the gas-phase dissociation MeSH⁺ → CH3 + SH⁺, parent molecule: methanethiol
functional: ωB97M-V//ωB97X-D3(BJ)
remark: not checked against measurements
dissociation energy at 0 K: 4.22 eV

gas-phase fragmentation of the MoO2FCl⁻ anion to MoO2F⁻ and atomic chlorine
functional: ωB97M-V//ωB97X-D3(BJ)
remark: not checked against measurements
dissociation energy at 0 K: 4.32 eV

gas-phase dissociation MeSO3H⁺ → CH3SO2 + OH⁺, parent molecule: methanesulfonic acid
functional: ωB97M-V//ωB97X-D3(BJ)
remark: not checked against measurements
dissociation energy at 0 K: 5.88 eV

the gas-phase dissociation GaCl3(py)⁺ → GaCl3 + pyridine⁺, py: pyridine
functional: ωB97M-V//ωB97X-D3(BJ)
remark: not checked against measurements
dissociation energy at 0 K: 0.86 eV

gas-phase cleavage of the parent ion MnO(OH)⁺ into the fragment ion Mn(OH)⁺ and atomic O
functional: ωB97M-V//ωB97X-D3(BJ)
remark: not checked against measurements; spin-contaminated
dissociation energy at 0 K: 2.03 eV

gas-phase dissociation InMe(iBu)⁺ → InMe + iBu⁺ (rearranged)
functional: ωB97M-V//ωB97X-D3(BJ)
remark: not checked against measurements
dissociation energy at 0 K: 1.79 eV

gas-phase dissociation TiCp⁺ → Ti + Cp⁺
functional: ωB97M-V//ωB97X-D3(BJ)
remark: not checked against measurements; a ground state's spin is unsure
dissociation energy at 0 K: 6.29 eV

gas-phase dissociation Pt(O2CH)2⁻ (rearranged) → Pt(O2CH)⁻ (rearranged) + O2CH
functional: ωB97M-V//ωB97X-D3(BJ)
remark: not checked against measurements
dissociation energy at 0 K: 4.48 eV

gas-phase fragmentation of the IrCl2Br2⁻ anion to IrClBr2⁻ and atomic chlorine
functional: ωB97M-V//ωB97X-D3(BJ)
remark: not checked against measurements; a ground state's spin is unsure
dissociation energy at 0 K: 3.31 eV

CO⁺ formation by elimination of neutral Ni(N2) from gas-phase Ni(CO)(N2)⁺
functional: ωB97M-V//ωB97X-D3(BJ)
remark: not checked against measurements; unsure, as CCSD(T) disagrees; the double hybrid and the other functionals disagree
dissociation energy at 0 K: 9.27 eV

gas-phase reaction InH2I⁻ → InH2 + I⁻
functional: ωB97M-V//ωB97X-D3(BJ)
remark: not checked against measurements
dissociation energy at 0 K: 1.27 eV

gas-phase dissociation GeMe3(NHtBu)⁺ → GeMe3⁺ + NHtBu
functional: ωB97M-V//ωB97X-D3(BJ)
remark: not checked against measurements
dissociation energy at 0 K: 2.23 eV